We ran HISS on Ga on Si's site next to interstitial Ni in diamond cubic Si (Fd-3m) (net spin 1 μB at charge 0 and 0 μB at charge -1) (remark: this method missed its lab check) and found that its (0/−) acceptor level above the valence band is 0.96 eV and its (0/−) acceptor level below the conduction band is 0.46 eV. When a hydroxyl's H at interstitial H (charge -1; with two electrons trapped on metals) in In$_2$O$_3$ (amorphous) is calculated with HSE06 on r2SCAN geometries (remark: such values missed their lab check, which had only other elements; a learned potential made the glass; most sites may ionize in a larger cell; some sites aren't minima in HSE06; most sites include a lasting rearrangement of the glass; most sites are probably less stable than at charge +1), the mean magnitude of the ²H quadrupolar coupling constant C_Q over 35 sites is 0.237 MHz, the min abs(C_Q) for ²H over 35 sites is 0.140 MHz, the max abs(C_Q) for ²H over 35 sites is 0.305 MHz, the standard deviation (1σ) of the magnitude of the ²H quadrupolar coupling constant C_Q over 35 sites is 0.049 MHz, the mean magnitude of the nuclear quadrupole coupling constant C_Q of ²H over the 4 sites whose O is bonded to 2 In is 0.269 MHz and the mean magnitude of the nuclear quadrupole coupling constant C_Q of ²H over the 30 sites whose O is bonded to 3 In is 0.232 MHz. When the gas-phase dissociative ionization e⁻ + Co(CO)2(NO)(py) → Co(CO)(NO)(py) + CO⁺ + 2 e⁻ (py: pyridine) is calculated with ωB97M-V//ωB97X-D3(BJ) (remark: not checked against measurements; spin-contaminated), the thermochemical threshold E$_{th}$(0 K) is 15.23 eV. We ran LAK ΔSCF on r2SCAN geometries on the O atom (of those within 4 Å) whose 1s level changes most at an O vacancy holding one H (charge -1; with two electrons trapped on metals) in In-Ga-O in the amorphous phase (In:Ga at. ratio 1:2) (remark: not checked against measurements; a learned potential made the glass; some sites may ionize in a larger cell; some sites aren't minima in HSE06; some sites include a lasting rearrangement of the glass; most sites are probably less stable than at charge +1) and found that its O 1s ΔBE spread (1σ over 25 sites) is 0.58 eV. We ran r2SCAN+rVV10 on rescaled r2SCAN geometries on the V_Al–P complex in cubic Al2 Au1 (Fm$\bar{3}$m) (remark: not checked against measurements; the lowest interstitial has a host atom off its site, which may take a high barrier to reach; in the undisturbed crystal it would dissolve less, bind to vacancies more strongly and perhaps move faster) and found that its log10 of the vacancy concentration per host atom required to trap 50% of the P at 100 °C is -31.6, its log10 of the vacancy concentration per host atom required to trap 50% of the P at 400 °C is -17.3 and its log10 of the vacancy concentration per host atom required to trap 50% of the P at 800 °C is -10.7. We ran binary-encounter-Bethe (BEB) theory on G0W0 levels//ωB97X-D3(BJ) on gaseous OBr2 (name: oxygen dibromide) (remark: not checked against measurements) and found that its total EI cross section (100 eV) is 9.32 Å², its total EI cross section (200 eV) is 7.26 Å², its total EI cross section (500 eV) is 4.20 Å² and its total EI cross section (1000 eV) is 2.53 Å². When a Si dangling bond (backed by two O and one Si) near the interface of SiO2 on Si0.75Ge0.25(110) strained to Si (1.4 Å into the amorphous SiO2 from interface 1, total charge 0, reaction: Si-H + HCl → Si-Cl + H2) is calculated with r²SCAN (remark: one path at one site in one model; the products have a lower arrangement; only H's modes are counted; not checked against measurements), the ΔZPE of the forward barrier for H is -0.066 eV, the zero-point vibrational energy (ZPVE) correction to the forward barrier height, deuterium case is -0.047 eV, the ZPE correction to the reverse activation energy (H) is -0.022 eV, the ZPVE correction to the reverse reaction barrier with D is -0.016 eV, the ZPE correction to the reaction energy (H) is -0.044 eV and the ΔZPE of reaction for D is -0.031 eV. We ran harmonic transition-state theory on r2SCAN+rVV10//rev-vdW-DF2 on NH$_2$_ads + O_ads → NH_ads + OH_ads on the Al-terminated D023-ZrAl$_3$(110) surface (remark: the same calculation in rev-vdW-DF2 missed its lab check on barriers) and found that its log10 of the forward rate constant in s⁻¹ at 200 °C, per site at unit coverages is -0.8, its log10 of the forward rate constant in s⁻¹ at 300 °C, per site at unit coverages is 1.6, its log10 of the forward rate constant in s⁻¹ at 400 °C, per site at unit coverages is 3.3 and its log10 of the backward rate constant in site⁻¹ s⁻¹ at 300 °C and unit coverages is 7.0. When F on O's site next to Zr on La's site in hexagonal La2O3 (P-3m1) (charge 0, on the O site with 6 La at 2.73 Å, atom: O with 1 Zr at 2.13 Å and 4 La at 2.72 to 2.77 Å, 2.1 Å from the defect) is calculated with r2SCAN ΔSCF (remark: such values missed their lab check), the O 1s XPS chemical shift vs. the equivalent site in the defect-free crystal is 0.45 eV, the O 1s core-level binding energy shift relative to the average over O sites in the perfect crystal is 0.18 eV, the initial-state component of the oxygen 1s XPS chemical shift, referenced to the same crystallographic site in the defect-free host is 0.40 eV and the core-hole screening component of the oxygen 1s XPS chemical shift vs. the same crystallographic site in the defect-free crystal is 0.05 eV. We ran PBE0-D3(BJ)//ωB97X-D3(BJ) on an intermediate of the gas-phase oxidative addition Rh(MeCp) + GeH4 → RhH(GeH3)(MeCp) (triplet state, old and new bonds both present) (remark: not checked against measurements) and found that its H$_{rel}$ (298 K, separated reactants as zero) is -123.8 kJ/mol. When a single Co adatom on the Cu(100) surface alloy with 25 at.% Ga in the outermost layer is calculated with GGA-PBEsol (remark: the same calculation in r2SCAN+rVV10 missed its lab check on metal adatoms; the added element's arrangement is assumed), the ΔE$_{ads}$ from the free atom (negative = exothermic) is -3.759 eV. We ran RPBE//rev-vdW-DF2 on CH$_3$O adsorbed on a (321) molybdenum surface already carrying 1.8 acetylacetonate groups per square nanometer (1.67 nm² cell, acac: acetylacetonate) (remark: the same calculation in rev-vdW-DF2 missed its lab check on clean surfaces; the layer has a lower arrangement that the search missed; the clean surface's cell may differ in width) and found that its coverage-induced change in adsorption energy from the clean surface (positive if weaker) is 0.06 eV.